Simulation summary

r2SCAN+U gives Mn6O11F (P1) a conduction-band effective mass at 21° from the a axis of 1.0 m0, an electron effective mass along an axis tilted 23 degrees from [1−10] of 2.1 m0 and an effective electron mass at 15° to the ab-plane normal of 12 m0.

r2SCAN meta-GGA predicts that Ba8PtAs2 (C2/m) has a shortest Ba–Pt distance of 3.17 Å and a shortest Ba–As distance of 3.24 Å.

r2SCAN meta-GGA predicts that Ba2HfIrO6 (Fm-3m) has an EFG Vzz (Ba) of 0.00 ×10²¹ V/m², an EFG Vzz (Hf) of 0.00 ×10²¹ V/m², an EFG Vzz (Ir) of 0.00 ×10²¹ V/m², an EFG Vzz (O) of 7.98 ×10²¹ V/m², an electric field gradient asymmetry η at the oxygen nucleus of 0.00 and an O NQCC (absolute value) of 4.94 MHz.

r2SCAN meta-GGA gives ordered Zr3In0.5Al0.5 (P4/mmm) a real permittivity ε′ at 633 nm of 0.67 and an imaginary part of the dielectric constant at a wavelength of 633 nm of 21.

r2SCAN+rVV10 predicts that C13H22O4 (P-1) has a shortest H–O distance of 0.98 Å, a shortest C–H distance of 1.09 Å and a shortest C–O distance of 1.39 Å.

r2SCAN meta-GGA gives ScRh3Si2 (Imma) a volume per atom of 15.2 Å³ per atom.

r2SCAN meta-GGA gives MgB2O4 (C2/c) a Bader volume averaged over Mg sites of 4.7 Å^3, a Bader volume averaged over B sites of 1.2 Å^3 and a Bader volume averaged over O sites of 11.9 Å^3.

r2SCAN meta-GGA predicts that NaCd2Zn2P3 (R-3m) has a ⟨q_Bader⟩(Na) of 0.85 e, a ⟨q_Bader⟩(Cd) of 0.66 e, a ⟨q_Bader⟩(Zn) of 0.57 e and a ⟨q_Bader⟩(P) of -1.10 e.